CaCdO2 [P4/mmm], (001) surface / r²SCAN / surface energy: 0.81 J/m²
Mg4AuGaSi(100) slab [No. 123] / r²SCAN / surface energy: 0.80 J/m²
BiMgZnAlTe2(01-13) slab [No. 156] / r2SCAN+rVV10 / surface energy: 0.52 J/m²
Rh2Zr2O7 [Fd-3m], (331) surface / r²SCAN (remark: may be polar) / surface energy: 1.42 J/m²